First-principles data

Formula, Symmetry, Theory, ΔH_f [eV atom⁻¹]
HfTiAs2, P-3m1, r2SCAN meta-GGA, -1.08
Pd2 Sc1 Si3, C2/m, r2SCAN meta-GGA, -0.63
Sr2Au4ZnAl3, P-4m2, r2SCAN meta-GGA, -0.65
Ba2 Ca1 Sn1 Te4, P2/m, r2SCAN+rVV10, -1.56
Ba2 Ca1 Pt2, Immm, r2SCAN meta-GGA, -0.74
Fe1 Mn1 Ta2, Fm-3m, r2SCAN meta-GGA, -0.07
S2 Se1 Si1 Y4, P2/m, r2SCAN meta-GGA, -1.92
C14H16CuN8O10, P-1, r2SCAN+rVV10, -0.43